Simulation summary

[RPBE on rescaled r2SCAN geometries] Ni2Si [Pnma], interstitial He, most stable site, He next to 2 Ni, host Ni displaced off the lattice sites, He taken from He gas (remark: not checked against measurements): solution energy (without zero-point energy) = 4.59 eV, solution energy (with zero-point energy from r2SCAN) = 4.72 eV
[RPBE on r2SCAN geometries] Ta2C [P-3m1], Bi on Ta's site (remark: not checked against measurements): solution energy (against bulk Bi and bulk Ta) = 5.29 eV
[PBEsol on rescaled r2SCAN geometries] TiSi₂ [Cmcm], Iᵢ, most stable site, I takes a site of Si and pushes that atom out, I next to 6 Ti and 9 Si, host Si displaced off the lattice sites, I taken from I2 gas (remark: not checked against measurements; the lowest interstitial has a host atom off its site, which may take a high barrier to reach; the small cell strains the interstitial, raising its energy): solution energy (without zero-point energy) = 8.30 eV, solution energy (with zero-point energy from r2SCAN) = 8.32 eV
[r²SCAN] interstitially incorporated Ru in amorphous ZrSiO₄, charge +3, Fermi level at mid-gap, mean over cells' lowest sites (remark: not checked against measurements; a learned potential made the glass): solution energy (against bulk Ru) = 3.19 eV, solution energy (against a free Ru atom) = -3.08 eV